Task: estimate the r2SCAN meta-GGA result for interstitial hydrogen in low-density amorphous InGaZnO4 (5.53 g/cm³) (168-atom sample no. 5) (remark: a learned potential made the glass; the activation energy is too high, to judge by measurements).
Answer: long-range migration barrier from the deepest site (charge +1) 1.44 eV

Task: estimate the B2GP-PLYP-D3(BJ)//ωB97X-D3(BJ) result for the gas-phase ion-pair formation e⁻ + GaMe2(SiCl3) → GaMe(SiCl3)⁺ + CH3⁻ + e⁻ (remark: not checked against measurements).
Answer: thermochemical threshold energy at 0 K 9.56 eV